compound; symmetry; case; theory; remark; surface energy γ [J/m²]
BaBeTe2; I-42d; (110) surface plane; r2SCAN+rVV10; -; 0.37
Be2BPN4; Pc; (110) surface plane; r2SCAN; -; 2.09
LaScGe; P4/nmm; (001) surface plane; r2SCAN; -; 0.69
Zr2N; I4_1/amd; (001) surface plane; r2SCAN; -; 1.83
Ba4GeP4; P-43n; (210) surface plane; r2SCAN+rVV10; may be polar; 0.76
Mn2FeN3; P-3m1; (01-11) surface; r2SCAN; -; 1.31
Y2Hf4Ga3N3; Cmcm; (010) surface plane; r2SCAN; -; 1.55
Ba3AgCdS3F3; Pmm2; (012) surface; r2SCAN; may be polar; 0.66
Gd(CN2)F; Pnma; (001) surface plane; r2SCAN; -; 0.58
TaCoB; Pnma; (101) surface; r2SCAN; -; 3.19
Ni8Si; I4/mmm; (301) surface plane; r2SCAN; -; 2.08
HgCd3Te4; Amm2; (133) surface; r2SCAN+rVV10; -; 0.28
Zr6Ni7Sn6; C222; (150) surface; r2SCAN; -; 1.98
Li10RhIrPd8In12; F-43m; (311) surface plane; r2SCAN+rVV10; -; 1.19
Tl2CS3; C2/c; (311) surface plane; r2SCAN+rVV10; perhaps lowered by a distortion; 0.30
SrLaCuZnSi2; P3m1; (01-12) surface plane; r2SCAN; -; 0.96
Cs2PdAu2; Cmcm; (110) surface plane; r2SCAN+rVV10; -; 0.29
Ta10Ge6Si; P-31m; (2-1-11) surface; r2SCAN; -; 1.98
Ti3Ru2Pb2; I4/mmm; (001) surface plane; r2SCAN; -; 0.17
Ag2Mg7SnTe10; P2; (111) surface plane; r2SCAN+rVV10; -; 0.45
Hf3Sn2O8; Pc; (010) surface plane; r2SCAN; -; 1.29
Mg9Zn10SnTe20; I-4; (100) surface plane; r2SCAN; -; 0.53
Sr7Sn23Sb2O32; P1; (110) surface; r2SCAN; -; 0.35
MgAl2Se4; I-4; (211) surface; r2SCAN+rVV10; -; 0.75